First-principles data

According to OFR2, TaRhPt (P63/mmc) has a density of states within about 0.2 eV of the Fermi level of 0.490 states/eV per atom.
At the DFT (LDA) level, CuAgSn (#129) (on the lattice of CuInSn) shows a density of states within about 0.2 eV of the Fermi level of 0.417 states/eV per atom.
According to r²SCAN+SOC, Zr3TaN (Pm-3m) has a density of states within about 0.2 eV of the Fermi level of 0.606 states/eV per atom.
According to SCAN, MgCd3 (Pm-3m) (on the lattice of MgIn3) has a density of states within about 0.2 eV of the Fermi level of 0.393 states/eV per atom and a mean Fermi velocity of 12.81 10⁵ m/s.
At the DFT-HSE06 level, Sn2SSe2Te (#156) shows a density of states within about 0.2 eV of the Fermi level of 0.131 states/eV per atom.
At the DFT (LDA) level, NbPt3 (#123) (on the lattice of MoPt3) shows a density of states within about 0.2 eV of the Fermi level of 0.745 states/eV per atom and a mean Fermi velocity of 5.807 10⁵ m/s.
According to r²SCAN+rVV10, WRuIrRh (#47) (on the lattice of WRuIrCo) has a density of states within about 0.2 eV of the Fermi level of 0.392 states/eV per atom, a mean Fermi velocity of 6.476 10⁵ m/s, a Drude plasma energy (mean over directions) of 6.168 eV and a resistivity times mean free path, ρλ (mean over directions) of 10.22 10⁻¹⁶ Ω m².
At the DFT-HSE06 level, TaCu2Al3 (P4mm) shows a density of states within about 0.2 eV of the Fermi level of 0.416 states/eV per atom.
At the vdW-DF2 level, TiCo2ZnGe2 (#164) shows a density of states within about 0.2 eV of the Fermi level of 0.830 states/eV per atom.
According to AM05, LaCaPtAl (#160) has a density of states within about 0.2 eV of the Fermi level of 1.105 states/eV per atom.
According to SCAN, Pd2Ga3 (#164) has a density of states within about 0.2 eV of the Fermi level of 0.239 states/eV per atom.
According to MS1, NiAgCu3 (Imm2) (+1.5% biaxial strain in the (001) plane) has a density of states within about 0.2 eV of the Fermi level of 0.447 states/eV per atom.